Q: What does optB88-vdW on rev-vdW-DF2 geometries give for an ordered monolayer of the phosphonic acid C8H19O3P (R-PO(OH)2 → RPO3H* + ½ H2, R = octyl) on unmodified nickel (111) (1-molecule cell, 3.85 molecules/nm²) (remark: not checked against measurements; uncertain by about 0.2 μB)?
A: The change in the ferromagnetic slab's spin magnetic moment on monolayer formation is 0.2 μB per molecule.